| Formula | Symmetry | Case | Theory | Remark | Result |
|---|---|---|---|---|---|
| Ti4AuZn | P4/mmm | Nb_Ti defect (next to 8 Ti and 4 Zn), 1 of 16 replaced | HSE06 | - | density of states N(E) averaged over approximately EF ± 0.4 eV 0.489 states/eV per atom |
| ZnSb2 | P2_1/c | - | HSEsol+SOC | - | theoretical smallest valence-to-conduction band gap at the same k-point 0.738 eV |
| HfVGa | Imma | W_V defect, 1 of 12 replaced | PET-OMat-S (machine-learned potential) | - | substitutional energy 0.2 eV |
| W5S7Se3 | Cm | - | LDA | doubtful: it includes the strain energy of another functional's geometry | enthalpy of formation -0.9 eV/atom |
| Ga2AlN2As (100) surface | Imm2 | 3.4 Å thick | HSE06 | - | theoretical smallest valence-to-conduction band gap at the same k-point 0.982 eV |
| Nb5Ru | Cmmm | - | r2SCAN | - | enthalpy of formation -0.2 eV/atom |
| PtSbAs (001) surface | P2_13 | 12.4 Å thick | N12-SX | - | theoretical smallest valence-to-conduction band gap at the same k-point 0.360 eV |
| TiClI2 | Cmcm | V_I^× defect, 32-site supercell | HSE06+D3(BJ) | - | theoretical largest Eg near the Fermi energy 0.630 eV; theoretical HOMO-LUMO gap 0.630 eV; total spin moment per cell 7 μ_B; largest on-site spin moment 0.910 μ_B |
| KCl3 (001) surface | P-1 | 15.2 Å thick | PBEsol | - | surface energy γ 0.1 J/m² |
| Sr5SSe4 (100) surface | I4/mmm | 6.5 Å thick | r2SCAN | - | surface energy γ 0.9 J/m² |
| Ni3P (001) surface | Cmcm | 6.6 Å thick | PBEsol | - | density of states N(E) averaged over approximately EF ± 0.2 eV 0.733 states/eV per atom |
| CsTlTeSe2 (010) surface | C2/m | 8.1 Å thick | r2SCAN | - | conduction band minimum below the vacuum level 3.6 eV |